Simulation summary

Compound & Space group & System & Functional & Remark & Result \\
\hline
V2ZnAl & P4/mmm & (110) surface, 9.1 Å film & PBEsol & - & electronic DOS in a window of about ±0.2 eV centered on the Fermi energy 0.804 states/eV per atom \\
cobalt & - & (110)-cut slab, ≈8 Å thick, Co → Ir substitution at the outermost Co sites & r2SCAN & - & electronic DOS in a window of about ±0.2 eV centered on the Fermi energy 1.055 states/eV per atom; spin polarization near the Fermi level -42.55 %; maximum spin magnetic moment on a single atom 2.006 μ_B \\
Hg3 Li1 & - & (0001)-cut slab, film thickness ~7 Å & WC & doubtful & electronic DOS in a window of about ±0.2 eV centered on the Fermi energy 0.436 states/eV per atom \\
PtPdGeSi & Pmc21 & - & MS2 & - & electronic DOS in a window of about ±0.2 eV centered on the Fermi energy 0.236 states/eV per atom \\